r²SCAN+rVV10 gives KLaTe2(10-14) on top of CdTe(110) a separation work of 0.424 J m⁻², a closest atomic contact across the interface of 2.92 angstrom and an interfacial dipole shift of -0.909 eV.
r²SCAN+rVV10 gives NbGe2(0001) on top of Ag2SO4(001) (remark: this method failed a lab check: work of separation) a separation work of 1.45 J m⁻².
r²SCAN+rVV10 gives Fm-3m Ag(100) on Fm-3m CaSe(100) (remark: this method failed a lab check: work of separation) a separation work of 0.760 J m⁻².
r²SCAN+rVV10 predicts that LaSF(101) on top of La2O2S(01-11), fit 2 has a separation work of 1.09 J m⁻², a closest atomic contact across the interface of 2.40 angstrom and an interfacial dipole shift of 1.11 eV.
r²SCAN+rVV10 gives SrPd5(0001) on top of Ir2P(100) a separation work of 4.05 J m⁻², a closest atomic contact across the interface of 2.63 angstrom and a contact potential difference Φ(SrPd5) − Φ(Ir2P) of -0.216 eV.
r²SCAN+rVV10 predicts that hexagonal CdS(10-10) on top of V2O5(001) has a separation work of 0.273 J m⁻², a closest atomic contact across the interface of 2.32 angstrom and an interfacial dipole shift of -1.09 eV.
r²SCAN+rVV10 predicts that P-4m2 CdZnTe2(001) [zincblende (100)] on P4/nmm CaHI(001) has a separation work of 0.174 J m⁻², a closest atomic contact across the interface of 3.59 angstrom and an interfacial dipole shift of 0.160 eV.
r²SCAN+rVV10 predicts that rhombohedral BaTiO3(11-20) on top of MgMoN2(10-12) has a separation work of 1.36 J m⁻², a closest atomic contact across the interface of 1.95 angstrom and an interfacial dipole shift of -0.855 eV.
r²SCAN+rVV10 predicts that WSe2(0001) on top of trigonal La2O3(0001) has a separation work of 0.352 J m⁻², a closest atomic contact across the interface of 3.24 angstrom and an interfacial dipole shift of -0.0161 eV.
r²SCAN+rVV10 predicts that I4/mmm Ba2ZrO4(001) on F-43m GaSb(100), fit 2 has a separation work of 1.04 J m⁻², a closest atomic contact across the interface of 1.88 angstrom and an interfacial dipole shift of -2.87 eV.
r²SCAN+rVV10 gives P42/mnm MoO2(100) on Pmn21 Cu2MgSiS4(010) (remark: this method failed a lab check: work of separation) a separation work of 0.438 J m⁻².
r²SCAN+rVV10 gives Tm(10-10) on top of tetragonal MoO2(101) a separation work of 5.71 J m⁻² and a closest atomic contact across the interface of 2.08 angstrom.
r²SCAN+rVV10 predicts that TiS2(0001) on top of SnS(100) has a separation work of 0.444 J m⁻², a closest atomic contact across the interface of 3.17 angstrom and an interfacial dipole shift of 1.34 eV.
r²SCAN+rVV10 predicts that Na3OCl(100) on top of InGaSb2(100) [zincblende (110)], fit 4 has a separation work of 1.08 J m⁻², a closest atomic contact across the interface of 1.82 angstrom and an interfacial dipole shift of -2.51 eV.
r²SCAN+rVV10 predicts that Ta(100) on top of Xe(100) (remark: this method failed a lab check: work of separation) has a separation work of 0.174 J m⁻².
r²SCAN+rVV10 predicts that PbSe(110) on top of cubic GaN(110) has a separation work of 1.23 J m⁻², a closest atomic contact across the interface of 2.43 angstrom and an interfacial dipole shift of -0.391 eV.